DFT results

Q: What does HSE06 hybrid DFT give for CoNi2Au3Sn6 [C2/m]?
A: The electronic DOS in a window of about ±0.4 eV centered on the Fermi energy is 0.351 states/eV per atom.

Task: estimate the r2SCAN+D3(BJ) result for Zr substituting for Ti (site 2 of 4) in Ti7C3N4 [R-3m] (4.76% Zr).
Answer: electronic DOS in a window of about ±0.4 eV centered on the Fermi energy 0.316 states/eV per atom

Q: What does rMS-RPBEl give for Sn_Tl in Hf2TlC [P63/mmc] (1/8 substitution)?
A: The electronic DOS in a window of about ±0.4 eV centered on the Fermi energy is 0.243 states/eV per atom.

Task: estimate the HSE06 hybrid DFT result for a neutral Ni vacancy (site 4 of 4) in RhCoNi4Al6 [Pmm2] (24-atom cell).
Answer: electronic DOS in a window of about ±0.4 eV centered on the Fermi energy 0.237 states/eV per atom, spin polarization near the Fermi level 8.00 % and largest atomic spin magnetic moment 1.457 μ_B

Q: What does WC give for CaYTeSe [R3m]?
A: The electronic DOS in a window of about ±0.4 eV centered on the Fermi energy is 0.400 states/eV per atom.

Task: estimate the r2SCAN meta-GGA result for Sn5TeSe5 [P-1].
Answer: electronic DOS in a window of about ±0.4 eV centered on the Fermi energy 0.398 states/eV per atom

Q: What does WC give for Ni4Cu3Al7 [Amm2]?
A: The electronic DOS in a window of about ±0.4 eV centered on the Fermi energy is 0.272 states/eV per atom.

Task: estimate the HSE06 hybrid DFT result for FePdNi6 [P-6m2] (remark: doubtful: the run may have ended in a false, metastable or unconverged electronic or spin state).
Answer: electronic DOS in a window of about ±0.4 eV centered on the Fermi energy 0.369 states/eV per atom and spin polarization near the Fermi level -49.89 %